Computed values

Q: What does DFT (r2SCAN) give for Zr₅C₄ [R3̄m, No. 166] (remark: elastically unstable)?
A: The density is 6.39 g/cm³.

Q: What does DFT (r2SCAN) give for BaSrZrO₄ [I4mm, No. 107]?
A: The density is 5.56 g/cm³.

Q: What does r2SCAN+U give for ZnMoF₅ [C2/c, No. 15] (remark: elastically unstable)?
A: The density is 4.44 g/cm³.

Q: What does DFT (r2SCAN) give for Ba(O₂)₃ [C2/c, No. 15]?
A: The density is 3.10 g/cm³.

Q: What does DFT (r2SCAN) give for Ba₃In₄Ge₄ [Immm, No. 71] (remark: elastically unstable)?
A: The density is 6.09 g/cm³.

Q: What does r2SCAN+U give for Mn₂FeO₄ [C2/m, No. 12]?
A: The density is 4.95 g/cm³.

Q: What does DFT (r2SCAN) give for PbBiVO₅ [C2/m, No. 12]?
A: The density is 7.46 g/cm³.

Task: estimate the DFT (r2SCAN) result for Mg₃RhBi [Pmma, No. 51].
Answer: density 5.90 g/cm³

Task: estimate the DFT (r2SCAN) result for elpasolite Cs₂KYbF₆.
Answer: density 4.77 g/cm³

Q: What does r2SCAN+U give for La₂MgNiO₆ [C2/m, No. 12]?
A: The density is 6.65 g/cm³.

Q: What does DFT (r2SCAN) give for Sr₂Pt₄ZnSb₃ [P4̄m2, No. 115]?
A: The density is 10.3 g/cm³.

Task: estimate the r2SCAN+U result for In2CrF8 [C2/m] (remark: elastically unstable).
Answer: density 4.90 g/cm³

Task: estimate the DFT (r2SCAN) result for CaGa2Al2 [P4/nmm].
Answer: density 3.86 g/cm³

Q: What does r2SCAN+rVV10 give for C₂H₆CdCl₂N₁₀ [P2₁/c, No. 14]?
A: The density is 2.47 g/cm³.

Task: estimate the DFT (r2SCAN) result for Sr₂Pd₃Ge₄Si [P4̄m2, No. 115].
Answer: density 6.83 g/cm³

Task: estimate the DFT (r2SCAN) result for PbBi2Ta2O9 [Cmcm].
Answer: density 9.74 g/cm³

Task: estimate the r2SCAN+rVV10 result for Sc₂At₂Cl [C2/m, No. 12].
Answer: density 5.52 g/cm³ and formation energy with spin-orbit coupling -1.224 eV/atom

Q: What does DFT (r2SCAN) give for CaAg₂As₂ [I4/mmm, No. 139]?
A: The density is 6.37 g/cm³.

Q: What does DFT (r2SCAN) give for La₂IrCuSn₄ [Amm2, No. 38]?
A: The density is 8.44 g/cm³.

Task: estimate the DFT (r2SCAN) result for ZnP₄O₁₁ (zinc ultraphosphate) [P2₁/c, No. 14].
Answer: density 2.92 g/cm³

Q: What does DFT (r2SCAN) give for NpF₄ (neptunium tetrafluoride) [C2/c, No. 15]?
A: The density is 6.81 g/cm³.
As measured, it has a density of 6.8 g/cm³ (monoclinic, ZrF4 type).

Task: estimate the DFT (r2SCAN) result for Rb₆Si₁₀O₂₃ [Amm2, No. 38].
Answer: density 3.09 g/cm³

Task: estimate the DFT (r2SCAN) result for D03 Fe₃Ga.
Answer: density 8.10 g/cm³

Q: What does r2SCAN+rVV10 give for C₁₂H₁₀Li₂O₆ [C2/c, No. 15]?
A: The density is 1.52 g/cm³.